Calculated properties

compound	space group	system	method	remark	surface formation energy [J/m²]
orthorhombic Cl4 Cu2 K1 Tl1	I222, orthorhombic	(010) surface, 11.0 Å slab	DFT (r2SCAN)	-	0.2
tetragonal Co1 Fe1 Ge2 Sc1	I-4m2, tetragonal	(100) surface, 5.8 Å slab	SevenNet-l3i5 (machine-learned potential)	-	1.6
Ta2CN	P-6m2	(11-20) surface, 5.9 Å film	DFT (r2SCAN)	-	3.0
orthorhombic Au1 Ga6 Ru5	Immm, orthorhombic	(001) surface, 12.7 Å slab	hybrid DFT (HSE06)	doubtful: it includes the strain energy of another functional's geometry	2.0
Ca2Ag	I4/mcm	(100) surface, 14.8 Å film	PET-OMAD-S (machine-learned potential)	-	0.6
rhombohedral ordered In0.5Al0.5Sb	R3m, rhombohedral	(11-20) surface, 11.2 Å slab	r2SCAN+rVV10	doubtful: it includes the strain energy of another functional's geometry	0.6
BaMg3	Fm-3m	(110) surface, 11.0 Å film	DFT (LDA)	doubtful: it includes the strain energy of another functional's geometry	0.7
orthorhombic Hf2 Mo1 Pt1 Si2	Pmn2_1, orthorhombic	(100) surface, 11.1 Å slab	DFT-PBEsol	-	2.6